DFT results

formula; space group; case; functional; result
ordered Sc3Te0.5Se0.5; Amm2, No. 38; (001) plane strained biaxially by +1%; r2SCAN; calculated bandgap 0.00 eV
LuNiIn2; Cmcm; +2.4% biaxial strain in the (001) plane; r2SCAN; mean atomic volume 20.3 Å^3/atom
UAu2B2C; I4/mmm, No. 139; -; MACE-MPA-0 (machine-learned potential); mean atomic volume 13.5 Å^3/atom
NbPd; P4/nmm, No. 129; -; RPA@r²SCAN; enthalpy of formation -0.33 eV atom⁻¹